DFT results

HgMn2C (R-3m, #166), spin spiral with a rotation angle of 120° by GGA-PBEsol → DOS within ~0.4 eV of EF 0.990 states/eV per atom, maximum site-projected spin moment 1.848 μB, energy relative to the ferromagnetically initialized state 181.9 meV per Mn atom
SnCa2Sr4GeS8 (C2/m, #12) by r²SCAN → volume per atom 25.3 Å³ per atom
Lu3Bi3Al2N (Fmm2), on the lattice of Lu3Sc3Al2N by HSE06 → DOS within ~0.2 eV of EF 0.350 states/eV per atom
C10H16O5 (P1, #1), pressure: 1 GPa by rVV10 (remark: without LO-TO splitting) → ω_max(Γ) 3323 cm⁻¹